Computed values

DFT-r2SCAN predicts that Ge_Sb in Y₃Sb₂S (P3̄m1) (1/8 substitution) has a D(E) averaged from about 0.4 eV below to about 0.4 eV above E_F of 0.248 states/eV per atom.
DFT-PBEsol predicts that V_Pd (q = 0) (next to 3 In and 9 Pd) in Pd₅In (R32) (24-atom supercell) has a D(E) averaged from about 0.4 eV below to about 0.4 eV above E_F of 0.935 states/eV per atom.
DFT-r2SCAN gives Al_Mo (q = 0) in MoAl₁₂ (Im3̄) (52-atom supercell) a D(E) averaged from about 0.4 eV below to about 0.4 eV above E_F of 0.292 states/eV per atom.
DFT-r2SCAN gives Sr substituting for Ba in BaPt4Si4 (I4/m) (1 in 4) a D(E) averaged from about 0.4 eV below to about 0.4 eV above E_F of 0.252 states/eV per atom.
DFT-HSE06 gives Ta2RuCN2 (Pm) a D(E) averaged from about 0.4 eV below to about 0.4 eV above E_F of 0.332 states/eV per atom.
DFT (LDA) predicts that Zr₂Fe₂In (P4/mbm) has a D(E) averaged from about 0.4 eV below to about 0.4 eV above E_F of 1.065 states/eV per atom, a degree of spin polarisation around E_F of -22.22 % and a largest atomic spin magnetic moment of 1.498 μ_B.
r²SCAN+SOC gives Lu substituting for Sc in Sc2RuNi (Fm-3m) (1 in 16) a D(E) averaged from about 0.4 eV below to about 0.4 eV above E_F of 0.420 states/eV per atom.
DFT-PBEsol gives N_C (q = 0) in CrNbCN (R3m) (28-atom supercell) a D(E) averaged from about 0.4 eV below to about 0.4 eV above E_F of 0.443 states/eV per atom, a degree of spin polarisation around E_F of 15.22 %, a total spin moment per cell of 12.44 μ_B and a largest atomic spin magnetic moment of 1.747 μ_B.
HISS predicts that a neutral Sc-on-Pt antisite in Sc3Pt2Au (P4/mmm) (24-atom cell) (remark: doubtful: the average over energy may be far from the value at the Fermi level itself, and can even change the other way) has a D(E) averaged from about 0.4 eV below to about 0.4 eV above E_F of 0.418 states/eV per atom.
DFT-PBEsol predicts that Cuᵢ (q = 0) in Zn₃InFeO₆ (R3m) (33-atom supercell) (remark: not the ground state) has a D(E) averaged from about 0.4 eV below to about 0.4 eV above E_F of 0.248 states/eV per atom, a degree of spin polarisation around E_F of -57.74 %, a total spin moment per cell of 9.411 μ_B and a largest atomic spin magnetic moment of 3.242 μ_B.
r²SCAN+SOC predicts that Cl_S (next to 1 Ag and 3 Ni) in Ni₆AgS₈ (R3̄) (1/16 substitution) has a D(E) averaged from about 0.4 eV below to about 0.4 eV above E_F of 0.561 states/eV per atom.
DFT-PBEsol predicts that Cl_N (site 3 of 4) in Ta₃W₃C₂N₄ (P3m1) (1/16 substitution) has a D(E) averaged from about 0.4 eV below to about 0.4 eV above E_F of 0.236 states/eV per atom.